First-principles data

1. VTaO4 (Cmc21): DFT (PBEsol) (remark: doubtful) hole conductivity effective mass (directional harmonic mean) 7.167 m_0, maximum local spin moment 1.394 μB
2. MoO12W3 (I4mm, tetragonal): DFT (PBEsol) (remark: doubtful) hole conductivity effective mass (directional harmonic mean) 1.646 m_0
3. AlLiO6Zr2 (Pmm2, orthorhombic): DFT (PBE) (remark: doubtful) hole conductivity effective mass (directional harmonic mean) 1.953 m_0
4. MgO: GLLB-SC hole conductivity effective mass (directional harmonic mean) 0.798 m_0
5. AlO4RbSi (P63, hexagonal): DFT (PBEsol) (remark: doubtful) hole conductivity effective mass (directional harmonic mean) 1.926 m_0
6. In2Ge2O7 (Fd-3m), +1.2% biaxial strain in the (001) plane: DFT (r2SCAN) (remark: doubtful) hole conductivity effective mass (directional harmonic mean) 1.782 m_0
7. Ge3Si13 (Cm, monoclinic), +1.6% (001) biaxial strain, out-of-plane dimension fixed: DFT (PBE) hole conductivity effective mass (directional harmonic mean) 0.184 m_0, ΔE vs. the undeformed cell 6.636 meV/atom, average in-plane stress (σxx + σyy)/2 (tensile > 0) 3.062 GPa
8. CdCl2-type Cl2Co (R-3m, rhombohedral): mBJ (remark: doubtful) hole conductivity effective mass (directional harmonic mean) 1.843 m_0
9. CdGe3Mg2O6 (Cm, monoclinic): DFT (PBEsol) hole conductivity effective mass (directional harmonic mean) 1.566 m_0
10. SSeW (P-6m2, hexagonal), -3% (0001) biaxial strain, out-of-plane dimension fixed: SCAN hole conductivity effective mass (directional harmonic mean) 0.611 m_0
11. IIn2P (P-6m2, hexagonal): PBE+D2 hole conductivity effective mass (directional harmonic mean) 5.072 m_0
12. Ba3O9PbTa2 (P63/mmc, hexagonal): DFT (PBEsol) hole conductivity effective mass (directional harmonic mean) 0.882 m_0
13. TiO2 (P3121), -0.5% uniaxial strain along [0001]: rSCAN (remark: doubtful) hole conductivity effective mass (directional harmonic mean) 1.700 m_0 [experiment: unstrained TiO2 (anatase, I41/amd): hole mass = 0.8 m_e]
14. AlGaInP3 (Cm, monoclinic), -1.6% isotropic strain within the (100) plane: rev-vdW-DF2 hole conductivity effective mass (directional harmonic mean) 0.261 m_0
15. Bi2F8NaRb (P2/m, monoclinic): DFT (PBEsol) (remark: doubtful) hole conductivity effective mass (directional harmonic mean) 2.429 m_0
16. HfSe8TiZr2 (P-42m, tetragonal): DFT (PBEsol) (remark: doubtful: the gap is so narrow that the bands may be inverted) hole conductivity effective mass (directional harmonic mean) 0.134 m_0
17. Al3Ga4N8Sc (Pm, monoclinic): mBJ hole conductivity effective mass (directional harmonic mean) 0.858 m_0
18. Ca3H7Re (P63/mmc, hexagonal): DFT (PBE) (remark: doubtful) hole conductivity effective mass (directional harmonic mean) 1.951 m_0
19. B4LiNa7O10 (P1, triclinic): DFT (PBE) (remark: doubtful) hole conductivity effective mass (directional harmonic mean) 6.726 m_0
20. bixbyite Ga2O3: DFT (PBEsol) (remark: doubtful) hole conductivity effective mass (directional harmonic mean) 1.919 m_0
21. SnSi3CGe3 (Cm): GLLB-SC hole conductivity effective mass (directional harmonic mean) 0.184 m_0
22. Al3GaN4 (Pm, monoclinic), uniaxial strain ∥ [100]: -1%: DFT (PBE) hole conductivity effective mass (directional harmonic mean) 0.667 m_0, ΔE vs. the undeformed cell 1.156 meV/atom, applied uniaxial stress (σ > 0 for tension) -3.265 GPa
23. B2NP (Cm, monoclinic), +0.75% isotropic strain within the (001) plane: DFT (PBE) hole conductivity effective mass (directional harmonic mean) 0.406 m_0
24. O3SbTl3 (R3m, rhombohedral): rSCAN hole conductivity effective mass (directional harmonic mean) 0.915 m_0